DFT results

Task: estimate the DFT (r2SCAN) result for Al5N2P2As (space group Imm2).
Answer: mean atomic volume 16 Å³ per atom